Computed values

ordered HfSe₁.₅S₀.₅, ultrathin sheet, +1.6% uniaxial strain along a shortest lattice vector by PBE0@PBE -> electron affinity (EA) 4.4 eV
ordered Hf₀.₅Zr₀.₅O₂, ultrathin sheet, +1% uniaxial strain in its plane, at right angles to a shortest lattice vector by GGA-PBEsol -> electron affinity (EA) 3.4 eV
PbCdO₂, ultrathin sheet, -2% biaxial strain in its plane by PBE+D3 (remark: doubtful) -> electron affinity (EA) 2.5 eV
TiHf₂S₃Se₃, ultrathin sheet by SCAN -> electron affinity (EA) 5.3 eV
CuLiBr₂, ultrathin sheet by LDA -> electron affinity (EA) 3.2 eV
AlP, ultrathin sheet by rSCAN -> electron affinity (EA) 2.8 eV
ordered InSe₀.₅S₀.₅, ultrathin sheet by PBEsol+D3(BJ) (remark: doubtful) -> electron affinity (EA) 4.4 eV
GaP, sheet by GGA-PBE -> electron affinity (EA) 4.1 eV
As2Te3, sheet, +1.2% biaxial strain in its plane by PBE+D3(BJ) -> electron affinity (EA) 4.4 eV
SnSe, ultrathin sheet, -0.75% biaxial strain in its plane by GGA-PBE -> electron affinity (EA) 3.4 eV
InLiCl₄, ultrathin sheet by r²SCAN -> electron affinity (EA) 4.4 eV
PbO, ultrathin sheet, +1% biaxial strain in its plane by HSE06@PBE -> electron affinity (EA) 2.0 eV
NbNaCl₆, ultrathin sheet, -3% biaxial strain in its plane by GGA-PBEsol -> electron affinity (EA) 5.3 eV
FeCl3, sheet by r²SCAN -> electron affinity (EA) 6.5 eV
BiNaCl₄, ultrathin sheet by GGA-PBE -> electron affinity (EA) 4.7 eV
PbMgO₂, ultrathin sheet by RPBE (remark: doubtful) -> electron affinity (EA) 1.7 eV
Sn2STe, sheet by GGA-PBEsol -> electron affinity (EA) 3.6 eV
ordered MoS₁.₅Se₀.₅, ultrathin sheet by GGA-PBE (remark: doubtful) -> electron affinity (EA) 4.0 eV
CdSeMoO6, sheet, +1.5% biaxial strain in its plane by r²SCAN -> electron affinity (EA) 5.1 eV
SnSb₂Te₄, ultrathin sheet by r²SCAN -> electron affinity (EA) 4.2 eV
PTeSbSe₂, ultrathin sheet, on the lattice of PTeAsSe2 by rev-vdW-DF2 (remark: doubtful) -> electron affinity (EA) 4.4 eV
GeSb₂Se₄, ultrathin sheet, -2% uniaxial strain in its plane, at right angles to a shortest lattice vector by RPBE (remark: doubtful) -> electron affinity (EA) 4.5 eV
Mo₃S₄Te₂, ultrathin sheet, +1.6% uniaxial strain along a shortest lattice vector, other dimensions held by GGA-PBE (remark: doubtful) -> electron affinity (EA) 3.4 eV
SnZrS₄, ultrathin sheet, on the lattice of TiSnS4 by GGA-PBE -> electron affinity (EA) 6.2 eV